Crystal; Symmetry; Case; Method; Result
lithium niobate-type zinc metagermanate; -; -2.4% biaxial strain in the (11-20) plane, other dimensions held; PET-OMat-S (machine-learned potential); "strain energy 15.78 meV/atom; average of the two in-plane principal stresses (tension taken as positive) -11.40 GPa"
ordered Mg₀.₂₅Cd₀.₂₅Zn₀.₅O; R3m; +2% uniaxial strain along [0001]; MACE-MPA-0 (machine-learned potential); "strain energy 2.657 meV/atom; applied uniaxial stress (σ > 0 for tension) 3.201 GPa"
Co₅Cu; P2/m; +1.5% biaxial strain in the (010) plane; PET-OMat-S (machine-learned potential); "strain energy 5.223 meV/atom; average of the two in-plane principal stresses (tension taken as positive) 5.008 GPa"
NaAu3ZrTe4; P-42m; -2.4% biaxial strain in the (100) plane; GGA-PBEsol; "strain energy 7.229 meV/atom; average of the two in-plane principal stresses (tension taken as positive) -1.630 GPa"